DFT results

ωB97M-V/SMD//B3LYP-D4 run on second transition state in the aqueous cleavage of the Si-H bond of SiH3-H by NH2O⁻, 3 further explicit waters, etchant at 1 mol/L, associative path; at this point: Si-H breaks and H transfer finished: Si-H Wiberg bond order (bond to the leaving group) = 0.22, intrinsic atomic orbital charge on the central Si = 0.90 e, intrinsic atomic orbital charge on the leaving H = -0.27 e
ωB97M-V/SMD//B3LYP-D4 run on second transition state in the aqueous oxidation of the Si-H bond of Si(OSiH3)(SiH3)2-H (a cluster model of silicon's native oxide) by ClO⁻, 3 further explicit waters, etchant at 1 mol/L, multistep oxidation; at this point: H-O forms, Si-H breaks and O-Cl breaks finished: Si-H Wiberg bond order (bond to the leaving group) = 0.59, intrinsic atomic orbital charge on the central Si = 0.81 e, intrinsic atomic orbital charge on the leaving H = -0.20 e
ωB97M-V/SMD//B3LYP-D4 run on the first transition state in the aqueous cleavage of the Si-H bond of Si(SiH3)2(OH)-H (a cluster model of silicon) by F⁻ with NH4⁺, 3 further explicit waters, etchant at 1 mol/L, its parts already together, associative path; at this point: Si-F forms finished: Si-H Wiberg bond order (bond to the leaving group) = 0.83, intrinsic atomic orbital charge on the central Si = 0.75 e, intrinsic atomic orbital charge on the leaving H = -0.25 e, Si-F Wiberg bond order (forming bond) = 0.21
ωB97M-V/SMD//B3LYP-D4 run on first transition state in the aqueous oxidation of the Si-H bond of SiH2(GeH3)-H (a cluster model of SiGe) by H2O2 with HF, 3 further explicit waters, etchant at 1 mol/L, its parts already together, multistep oxidation; at this point: Si-O forms and 4 H transfers finished: Si-H Wiberg bond order (bond to the leaving group) = 0.92, intrinsic atomic orbital charge on the central Si = 0.57 e, intrinsic atomic orbital charge on the leaving H = -0.16 e, Si-O Wiberg bond order (forming bond) = 0.20
ωB97M-V/SMD//B3LYP-D4 run on third transition state in the aqueous oxidation of the Si-H bond of SiH2(NH2)-H (a cluster model of hydrogen-rich nitride or polysilazane) by HO2⁻, 3 further explicit waters, etchant at 1 mol/L, multistep oxidation; at this point: Si-O forms finished: Si-H Wiberg bond order (bond to the leaving group) = 0.84, intrinsic atomic orbital charge on the central Si = 0.97 e, intrinsic atomic orbital charge on the leaving H = -0.26 e, Si-O Wiberg bond order (forming bond) = 0.15
ωB97M-V/SMD//B3LYP-D4 run on second transition state in the aqueous cleavage of the Si-H bond of SiH(GeH3)(OH)-H (a cluster model of SiGe) by HF2⁻, 3 further explicit waters, etchant at 1 mol/L, associative path; at this point: Si-H breaks and H transfer finished: Si-H Wiberg bond order (bond to the leaving group) = 0.37, intrinsic atomic orbital charge on the central Si = 1.18 e, intrinsic atomic orbital charge on the leaving H = -0.31 e
ωB97M-V/SMD//B3LYP-D4 run on the second transition state in the aqueous oxidation of the Si-H bond of Si(GeH3)(SiH3)2-H (a cluster model of SiGe) by H2O2, 3 further explicit waters, etchant at 1 mol/L, multistep oxidation; at this point: H-O forms, Si-H breaks and O-O breaks finished: Si-H Wiberg bond order (bond to the leaving group) = 0.70, intrinsic atomic orbital charge on the central Si = 0.37 e, intrinsic atomic orbital charge on the leaving H = -0.10 e
ωB97M-V/SMD//B3LYP-D4 run on transition state in the aqueous cleavage of the Si-H bond of SiH3-H by acid hydrolysis with H3O⁺, 3 further explicit waters, etchant at 1 mol/L, direct path with no adduct; at this point: Si-O forms, Si-H breaks and 3 H transfers finished: Si-H Wiberg bond order (bond to the leaving group) = 0.41, intrinsic atomic orbital charge on the central Si = 0.80 e, intrinsic atomic orbital charge on the leaving H = -0.19 e, Si-O Wiberg bond order (forming bond) = 0.35
ωB97M-V/SMD//B3LYP-D4 run on intermediate in the aqueous oxidation of the Si-H bond of Si(SiH3)2F-H (a cluster model of silicon) by ClO⁻, 3 further explicit waters, etchant at 1 mol/L, multistep oxidation; at this point: adduct finished: Si-H Wiberg bond order (bond to the leaving group) = 0.90, intrinsic atomic orbital charge on the central Si = 0.75 e, intrinsic atomic orbital charge on the leaving H = -0.17 e, Si-O Wiberg bond order (new bond) = 0.39
ωB97M-V/SMD//B3LYP-D4 run on the intermediate in the aqueous cleavage of the Si-H bond of SiH-H on an edge of a ten-atom cage cut from silicon and capped with H, as on a (100) face (a cluster model of silicon) by HF2⁻ with NH4⁺, 3 further explicit waters, etchant at 1 mol/L, its parts already together, associative path; at this point: adduct finished: Si-H Wiberg bond order (bond to the leaving group) = 0.91, intrinsic atomic orbital charge on the central Si = 0.59 e, intrinsic atomic orbital charge on the leaving H = -0.16 e, Si-F Wiberg bond order (new bond) = 0.30
ωB97M-V/SMD//B3LYP-D4 run on transition state in the aqueous oxidation of the Si-H bond of SiH3-H by peracetic acid with HF, 3 further explicit waters, etchant at 1 mol/L, its parts already together, one-step oxidation; at this point: Si-O forms, H-O forms, Si-H breaks, O-O breaks and 4 H transfers finished: Si-H Wiberg bond order (bond to the leaving group) = 0.63, intrinsic atomic orbital charge on the central Si = 0.76 e, intrinsic atomic orbital charge on the leaving H = -0.12 e, Si-O Wiberg bond order (forming bond) = 0.42
ωB97M-V/SMD//B3LYP-D4 run on second transition state in the aqueous oxidation of the Si-H bond of Si(SiH3)2(OH)-H (a cluster model of silicon) by peracetic acid with HF, 3 further explicit waters, etchant at 1 mol/L, its parts already together, multistep oxidation; at this point: 4 H transfers finished: Si-H Wiberg bond order (bond to the leaving group) = 0.90, intrinsic atomic orbital charge on the central Si = 0.64 e, intrinsic atomic orbital charge on the leaving H = -0.14 e